Computed values

## Ti$_9$Te$_{16}$ in P2/m, no. 10
r2SCAN+rVV10 results
net spin moment: 0.1 μB per atom

## Lu$_7$Pd$_2$Te$_2$ in Imm2, no. 44
DFT (r2SCAN) results
11 component of the elastic stiffness tensor in Voigt notation: 111 GPa
12 component of the elastic stiffness tensor in Voigt notation: 54.6 GPa
13 component of the elastic stiffness tensor in Voigt notation: 49.7 GPa
22 component of the elastic stiffness tensor in Voigt notation: 122 GPa
23 component of the elastic stiffness tensor in Voigt notation: 50.3 GPa
33 component of the elastic stiffness tensor in Voigt notation: 95.5 GPa

## CsCoAsCl$_6$ in C2, no. 5
r2SCAN+U+rVV10 results
distance to the convex hull: 85 meV/atom
ρ: 2.89 g cm⁻³

## NaTlCa2O4 in Imma
DFT (r2SCAN) results
m$_h$* along c: 0.95 mₑ
m$_h$* (∥ a): 1.6 mₑ
effective mass of holes in the b direction: 2.1 mₑ

## K$_3$BiP$_2$S$_8$ in P2$_1$2$_1$2$_1$, no. 19
r2SCAN+rVV10 results
m$_h$* (∥ a): 0.50 mₑ
effective mass of holes in the b direction: 6.7 mₑ

## Pd$_3$In$_7$ in Im-3m, no. 229
DFT (r2SCAN) results
per-atom electron population of the occupied Pd(4d) states: 9.3
mean energy of the filled palladium 4d states measured from the Fermi level: -3.46 eV
per-atom electron population of the occupied In(5s) states: 1.2
mean energy of the filled indium 5s states measured from the Fermi level: -5.27 eV
per-atom electron population of the occupied In(5p) states: 1.9
mean energy of the filled indium 5p states measured from the Fermi level: -3.31 eV

## Cu2GeF8 in C2/m
r2SCAN+rVV10 shifted to the HSE06 gap results
photon energy hν at the 1 per micron onset of direct absorption: 5.10 eV
computed onset energy in excess of the band gap E$_g$: 0.09 eV
photon energy hν at the 10 per micron onset of direct absorption: 5.89 eV
linear absorption coefficient (direct transitions, 589 nm): 0.00 per μm
ideal PCE at 0.5 μm absorber thickness (direct transitions only): 0.0 %

## CoPt$_8$ in I4/mmm, no. 139
DFT (r2SCAN) results
magnitude of the Co spin magnetic moment with spin-orbit coupling: 2.30 μ_B
magnitude of the Pt spin magnetic moment with spin-orbit coupling: 0.15 μ_B
net spin moment with SOC: 3.37 μB per formula unit

## Hg$_2$Pt$_3$O$_8$ in R-3m, no. 166
DFT (r2SCAN) results
effective mass of conduction electrons within the a–b plane: 0.40 mₑ
electron effective mass along c: 0.45 mₑ

## Pd$_{15}$CuBi$_4$ in P4/mmm, no. 123
DFT (r2SCAN) results
CIELAB lightness: 85
CIELAB a* (+ red, − green): 0.00
CIELAB yellow-blue coordinate b*: 2
C* value in CIELAB color space: 2

## Rb$_2$Mn(HPO$_4$)(H$_2$PO$_4$)F$_2$ in P2$_1$, no. 4
r2SCAN+U results
spin splitting between the valence band edges: 0.95 eV
spin splitting between the conduction band edges: 1.92 eV

## Mg3Pt12Ga in P4/mmm
DFT (r2SCAN) results
mean Bader atomic volume of magnesium: 4.9 Å3
mean Bader atomic volume of platinum: 18.0 Å3
mean Bader atomic volume of gallium: 10.2 Å3

## PuBr$_2$Cl$_4$ in C2/m, no. 12
hybrid DFT (HSE06) results
computed energy gap: 0.9 eV

## Ba$_3$Pd$_4$Sn$_4$ in Immm, no. 71
DFT (r2SCAN) results
bare conduction-electron plasma energy E$_p$: 3.52 eV
lowest unscreened intraband plasma energy over electric-field directions: 2.53 eV
ħω of the lowest plasmon: 10.70 eV
Q$_{LSP}$ (−ε′/ε″) at 633 nm: 0.72
solar absorptivity of the opaque material: 38 %
fraction of daylight transmitted by a 10-nm-thick film: 44 %

## Ba$_3$LuRuIrO$_9$ in P6$_3$mc, no. 186
DFT (r2SCAN) results
mean Bader atomic volume of barium: 22.4 Å3
mean Bader atomic volume of lutetium: 11.2 Å3
mean Bader atomic volume of ruthenium: 9.7 Å3
mean Bader atomic volume of iridium: 11.5 Å3
mean Bader atomic volume of oxygen: 12.7 Å3

## Y4CoAl in F-43m
DFT (r2SCAN) results
volume: 25 Å3/atom

## Ag$_2$Au$_3$Zn$_6$ in Cmmm, no. 65
DFT (r2SCAN) results
Drude plasma energy ħΩ_p: 6.75 eV
r.m.s. Fermi speed: 10.8 ×10⁵ m/s
ρ·λ: 12.4 ×10⁻¹⁶ Ω m²
lowest free-carrier plasma energy: 6.36 eV
highest plasma frequency ω$_p$ in any direction: 6.99 eV
ρ × λ (best axis): 12.2 ×10⁻¹⁶ Ω m²

## Cd$_2$Sn$_2$AsP$_3$ in C2, no. 5
GW (G₀W₀@r2SCAN) results
computed energy gap: 0.9 eV

## CsInMo$_2$O$_8$ in P-3m1, no. 164
r2SCAN shifted to the HSE06 gap results
n$_o$(589 nm): 1.80
RI at 589 nm (along c): 1.83

## NiSn in P63/mmc
DFT (r2SCAN) results
Ni 3d contribution to N(E$_F$) in states per eV per Ni atom: 0.47
Sn 5s contribution to N(E$_F$) in states per eV per Sn atom: 0.052
Sn 5p contribution to N(E$_F$) in states per eV per Sn atom: 0.38

## Sc$_4$Ru$_2$PdCu in R-3m, no. 166
DFT (r2SCAN) results
volume: 17 Å3/atom

## C6H10ClNO in C2/c
r2SCAN+rVV10 results
distance to the convex hull: 181 meV/atom
cohesive energy of the solid: 4.41 eV/atom
ρ: 1.43 g cm⁻³

## HfGeAs in P4/nmm, no. 129
DFT (r2SCAN) results
volume: 18 Å3/atom

## BeNiPdO4 in Imma
r2SCAN+U shifted to the HSE06 gap results
refractive index along the a axis at 589 nm: 2.81
refractive index along the b axis at 589 nm: 2.75
RI at 589 nm (along c): 2.88